DFT results

Within ωB97M-V//ωB97X-D3(BJ), the gas-phase dissociative electron attachment e⁻ + In(MeCp)Me → InMe⁻ + MeCp (remark: not checked against measurements) is found to have a thermochemical threshold energy at 0 K of 0.97 eV.
cation–anion codoped Pca2₁ Hf0.5Zr0.5O2 (Ga on 3.12% of cation sites, F on 1.56% of anion sites) (zero stress, single Zr16Hf15GaO63F SQS cell, homogeneous polarization switching with polar and spacer layers interchanged) was studied in r²SCAN (remark: the same calculation in r2SCAN+rVV10 missed its lab check; another path to the same state is lower; real films switch at far lower fields), where its intrinsic coercive field from the path's steepest slope (forward) equals 12.7 MV/cm and its intrinsic coercive field from the path's steepest slope (backward) equals 11.4 MV/cm.
wurtzite-structure GaN with 33.3% of its cation sites occupied by In ((0001) layer biaxially strained by -1%, one Ga32In16N48 quasirandom cell, no configurational averaging) was studied in r2SCAN+rVV10, where its mean Born effective charge of Ga (perpendicular to c) equals 2.67 e, its mean Born effective charge of Ga (along c) equals 2.82 e, its mean Born effective charge of In (perpendicular to c) equals 2.78 e, its mean Born effective charge of In (along c) equals 2.95 e, its mean Born effective charge of N (perpendicular to c) equals -2.71 e and its mean Born effective charge of N (along c) equals -2.86 e.
Within CCSD(T)//PBE0-D3(BJ), the gas-phase reaction WOF4(PH3) → WOF4 + PH3 is found to have a bond dissociation enthalpy at 298 K of 45.3 kJ/mol.
monoclinic (P21/c) HfO2 with uncompensated vacancies on 3.12% of the O sites (clamped to the polar phase's (001) plane at 0% biaxial strain, in its own lowest orientation, Hf32O62 cell) was studied in r2SCAN+rVV10 (remark: not checked against measurements), where its energy relative to the polar Pca21 film equals -30.2 meV per formula unit.
the isolated neutral Mg–Kr diatomic system (classical trajectories on the repulsive branch of the lowest potential curve found, Kr impinging on stationary Mg, laboratory impact energy) was studied in scalar-relativistic r2SCAN (remark: not checked against measurements), where its nuclear stopping cross section (at 445 eV) equals 559 eV Å², its nuclear stopping cross section (at 1334 eV) equals 908 eV Å², its nuclear stopping cross section (at 4448 eV) equals 1480 eV Å² and its nuclear stopping cross section (at 13343 eV) equals 2010 eV Å².
the gas-phase reaction AlCl2(Me-amd) → AlCl(Me-amd) + Cl (Me-amd: N,N'-dimethylacetamidinato) was studied in a collision-limit estimate on PBE0-D3(BJ) (remark: not checked against measurements; a structure keeps a stray imaginary mode), where its log10 of an upper bound on the high-pressure rate constant in s⁻¹ (200 °C) equals -39.0, its log10 of an upper bound on the high-pressure rate constant in s⁻¹ (300 °C) equals -29.2 and its log10 of an upper bound on the high-pressure rate constant in s⁻¹ (400 °C) equals -22.3.
the aqueous half-reaction [Fe(NH3)5(H2O)]³⁺ + e⁻ ⇌ [Fe(NH3)5(H2O)]²⁺ was studied in ωB97M-V/SMD//B3LYP-D4 with no outer waters and a literature proton hydration energy (remark: this method missed its lab check; the method's mean absolute error on like measurements is 0.49 V), where its standard reduction potential vs SHE equals 1.27 V.
Within HSE06 ΔSCF on r2SCAN+rVV10 geometries, an O atom (in O3Ru; bonded to Ru, and to 2 Si of the surface; one of 2 alike) of reacted RuO4 (split into O2Ru (on Si) and 2 × O (on Si)) on Si(100)-(2×1) with every dimer capped by one OH and one H, the OH groups aligned on one side of the row (adsorption density 0.85 nm⁻²) (remark: its lab check passed, but had no case like this; other products may be lower) is found to have a core-level O 1s binding energy (from the vacuum level of the adsorbate-free surface, calibrated to one measured line) of 535.96 eV.
the reaction Ni(tmeda)Cl2* + SiCl3* → Ni(tmeda)Cl* + SiCl4* on Si-terminated NiSi2(111) (tmeda: tetramethylethylenediamine) was studied in harmonic transition-state theory on optB88-vdW//rev-vdW-DF2 (remark: the same calculation in rev-vdW-DF2 missed its lab check on barriers; close to its periodic image, so may depend on the cell's size; the path may rise further; only an estimate, as no saddle converged), where its log10 of the forward rate constant in s⁻¹ (200 °C, per site at unit coverages) equals 6.5, its log10 of the forward rate constant in s⁻¹ (300 °C, per site at unit coverages) equals 7.5, its log10 of the forward rate constant in s⁻¹ (400 °C, per site at unit coverages) equals 8.2 and its log10 of the backward rate constant in s⁻¹ (300 °C, per site at unit coverages) equals 2.5.
Within HISS, interstitial H in amorphous Ga-Zn-O with an Ga/Zn atomic ratio of 1/2 (remark: a learned potential made the glass; not checked against measurements; in r2SCAN it would probably ionise first at some sites; a larger cell would probably lower r2SCAN's barrier at some sites) is found to have a standard deviation over sites of the lowest single-hop barrier (charge -1, from H on metal to a hydroxyl) of 0.43 eV.
Within r²SCAN, an In atom (with a share of the trapped electrons; neighbours O at 2.15, 2.19, 2.41, 2.41 and 2.47 Å; nearest metal In at 2.86 Å; 1.87 Å from the defect) at an O vacancy (charge 0; the missing O was bonded to 3 In and 1 Ga; nearest metals In at 1.5 Å, In at 1.9 Å, Ga at 2.4 Å, In at 2.8 Å and Zn at 3.2 Å) in amorphous multicomponent oxide with In, Ga and Zn cations in a mole ratio of 2:1:1 (remark: a learned potential made the glass; includes a lasting rearrangement of the glass) is found to have a gain of s electrons in the atom's sphere (relative to the same atom without the defect) of 0.10.
F(i) in PtAl2 [Fm-3m, cubic] (at 1 bar F2, assuming no compound formation) was studied in RPBE on rescaled r2SCAN geometries (remark: not checked against measurements; a lower, broken-up form of the interstitial isn't counted; beyond the dilute limit, so only a formal value), where its log10 of the solubility in F atoms per host atom (100 °C) equals 14.3, its log10 of the solubility in F atoms per host atom (400 °C) equals 6.5 and its log10 of the solubility in F atoms per host atom (800 °C) equals 2.9.
Within r2SCAN+rVV10 on rev-vdW-DF2 geometries, an ordered monolayer of the sulfonic acid C4H10O3S (R-SO3H → RSO3* + H*, R = butyl, H* on a surface anion) on unmodified WO3(001) in the monoclinic phase (molecular coverage 3.69 nm⁻², 2 per periodic cell) (remark: this kind of calculation missed its lab check; such changes were mostly too negative; protons moved, so the layer isn't quite the equation's product) is found to have a change in work function on coating (the step in the vacuum level, with no band bending) of -0.97 eV.
an interstitial O2 molecule in amorphous In-Ga-Zn oxide (In:Ga:Zn = 10:1:1) was studied in r²SCAN (remark: a learned potential made the glass; not checked against measurements, and a related check on crystals missed), where its standard deviation over sites beside voids of the effective correlation energy U equals 0.36 eV.
Within LDA, Pca2₁ ZrO2 with 18.8% Al on cation sites, compensated by vacancies on 4.69% of O sites (zero external stress, random alloy modelled by one Zr26Al6O61 SQS) (remark: not checked against measurements; the polar phase is strongly distorted) is found to have a Hill bulk modulus of 193 GPa and a Hill shear modulus of 72 GPa.